DFT results

Compound, Symmetry, Functional, Result
MgFeGe2O6, C2/c, "HSE06, on the structure from r2SCAN+U", clamped-ion dielectric permittivity ε(∞) 3.31
CdAg2GeS4, "Pmn2_1, no. 31", r2SCAN, clamped-ion dielectric permittivity ε(∞) 6.29; minimum optical phonon frequency at q = 0 29 cm^-1; highest phonon frequency at Γ with the non-analytical term correction 400 cm^-1; average polar-mode frequency ⟨ω⟩ 166 cm^-1